First-principles data

Compound & Space group & Method & Remark & Result \\
\hline
MnPd2Pt8 & C2/m & r²SCAN & - & elastic constant (C46) -2.9 GPa \\
NiCoSe4 & P2/m & r²SCAN+rVV10 & - & elastic constant (C11) 62.6 GPa; elastic constant (C12) 33.8 GPa; elastic constant (C13) 36.6 GPa; elastic constant (C22) 163 GPa; elastic constant (C23) 67.0 GPa; elastic constant (C33) 167 GPa \\
O2 Sr1 Zn1 & No. 152 & r²SCAN & - & elastic constant (C11) 152 GPa; elastic constant (C12) 94.1 GPa; elastic constant (C13) 74.4 GPa; elastic constant (C33) 137 GPa; elastic constant (C44) 35.0 GPa; elastic constant (C14) 2.6 GPa \\
C2H8AgN2O4Re & P-1 & r²SCAN+rVV10 & - & elastic constant (C45) 1.5 GPa; elastic constant (C46) 1.9 GPa; elastic constant (C56) -1.0 GPa \\
InSnSe3 & P-1 & r²SCAN+rVV10 & - & elastic constant (C11) 32.8 GPa; elastic constant (C12) 10.8 GPa; elastic constant (C13) 23.9 GPa; elastic constant (C22) 42.4 GPa; elastic constant (C23) 24.1 GPa; elastic constant (C33) 99.8 GPa \\
Pd2 Pt1 Zn1 & No. 123 & r²SCAN & - & elastic constant (C11) 295 GPa; elastic constant (C12) 118 GPa; elastic constant (C13) 173 GPa; elastic constant (C33) 233 GPa; elastic constant (C44) 94.0 GPa; elastic constant (C66) 56.3 GPa \\
Cu1 O1 S1 Y1 & No. 59 & r²SCAN & - & elastic constant (C44) 2.1 GPa; elastic constant (C55) 44.9 GPa; elastic constant (C66) 46.3 GPa \\
S2 Sb2 Te1 & No. 12 & r²SCAN+rVV10 & - & elastic constant (C46) 1.0 GPa \\
H3 N1 Na1 O3 P1 & No. 173 & r²SCAN & - & elastic constant (C11) 104 GPa; elastic constant (C12) 34.6 GPa; elastic constant (C13) 26.5 GPa; elastic constant (C33) 47.4 GPa; elastic constant (C44) 32.0 GPa \\
Mo1 O6 Zr2 & No. 2 & r²SCAN+U & - & elastic constant (C11) 441 GPa; elastic constant (C12) 182 GPa; elastic constant (C13) 153 GPa; elastic constant (C22) 260 GPa; elastic constant (C23) 178 GPa; elastic constant (C33) 386 GPa \\
SrTa2O6 & C2/m & r²SCAN & - & elastic constant (C46) 15.1 GPa \\
Al2 Cu1 Ni1 Rh4 & No. 123 & r²SCAN & - & elastic constant (C11) 369 GPa; elastic constant (C12) 101 GPa; elastic constant (C13) 179 GPa; elastic constant (C33) 292 GPa; elastic constant (C44) 134 GPa; elastic constant (C66) 57.2 GPa \\
ZrAu6In & C2/m & r²SCAN & - & elastic constant (C46) -4.2 GPa \\
Ag2 Ca8 Sn1 & No. 12 & r²SCAN & elastically unstable & elastic constant (C11) 51.1 GPa; elastic constant (C12) 19.4 GPa; elastic constant (C13) 14.6 GPa; elastic constant (C22) 51.6 GPa; elastic constant (C23) 16.0 GPa; elastic constant (C33) 40.0 GPa \\
In6 Ir1 Mg2 Sc2 & No. 123 & r²SCAN & - & elastic constant (C11) 133 GPa; elastic constant (C12) 31.7 GPa; elastic constant (C13) 54.7 GPa; elastic constant (C33) 118 GPa; elastic constant (C44) 48.2 GPa; elastic constant (C66) 40.9 GPa \\
Bi1 In1 Ti4 & No. 65 & r²SCAN & - & elastic constant (C11) 165 GPa; elastic constant (C12) 54.4 GPa; elastic constant (C13) 65.9 GPa; elastic constant (C22) 152 GPa; elastic constant (C23) 86.0 GPa; elastic constant (C33) 189 GPa \\
As2 O8 Zn3 & No. 14 & r²SCAN & - & elastic constant (C44) 31.8 GPa; elastic constant (C55) 46.6 GPa; elastic constant (C66) 45.2 GPa; elastic constant (C15) 10.4 GPa; elastic constant (C25) 4.0 GPa; elastic constant (C35) 2.0 GPa \\
Fe2Ni8Rh & C2/m & r²SCAN & - & elastic constant (C46) 2.0 GPa \\
C$_{11}$H$_9$CuIN$_3$O & No. 2 & r²SCAN+rVV10 & - & elastic constant (C45) -1.6 GPa; elastic constant (C46) 0.5 GPa; elastic constant (C56) -3.0 GPa \\
Ga1 In2 Mg9 & No. 123 & r²SCAN & - & elastic constant (C11) 71.8 GPa; elastic constant (C12) 32.5 GPa; elastic constant (C13) 32.3 GPa; elastic constant (C33) 72.1 GPa; elastic constant (C44) 26.7 GPa; elastic constant (C66) 26.7 GPa \\
Al3 Ti1 V2 & No. 65 & r²SCAN & - & elastic constant (C11) 147 GPa; elastic constant (C12) 110 GPa; elastic constant (C13) 76.5 GPa; elastic constant (C22) 151 GPa; elastic constant (C23) 92.9 GPa; elastic constant (C33) 192 GPa \\
Y6Ge2PSe3 & C2/m & r²SCAN & - & elastic constant (C44) 73.5 GPa; elastic constant (C55) 46.3 GPa; elastic constant (C66) 42.9 GPa; elastic constant (C15) 14.6 GPa; elastic constant (C25) -6.8 GPa; elastic constant (C35) -5.1 GPa \\
Cu2ZnSnTe3Se & Cm & r²SCAN+rVV10 & - & elastic constant (C44) 33.7 GPa; elastic constant (C55) 33.9 GPa; elastic constant (C66) 15.1 GPa; elastic constant (C15) -0.5 GPa; elastic constant (C25) 0.1 GPa; elastic constant (C35) 0.1 GPa \\
Zr2Mo4Ga3C3 & C2/c & r²SCAN & - & elastic constant (C11) 321 GPa; elastic constant (C12) 81.0 GPa; elastic constant (C13) 130 GPa; elastic constant (C22) 306 GPa; elastic constant (C23) 134 GPa; elastic constant (C33) 321 GPa \\